DFT results

At the r2SCAN level, CaMg2Sn2Sr in No. 156 (remark: metallic, and in good metals electrons carry most of the heat) shows a bulk over shear modulus of 1.25, a longitudinal sound speed of 4.44 km/s, a transverse sound speed of 2.76 km/s, a mean sound speed of 3.05 km/s, a Debye temperature of 297 K and a minimum lattice thermal conductivity of 0.60 W/(m K).
According to r2SCAN, FeRu4Zr5 in No. 123 (remark: metallic, and in good metals electrons carry most of the heat) has a bulk over shear modulus of 2.17, a longitudinal sound speed of 5.70 km/s, a transverse sound speed of 3.04 km/s, a mean sound speed of 3.40 km/s, a Debye temperature of 393 K and a minimum lattice thermal conductivity of 0.99 W/(m K).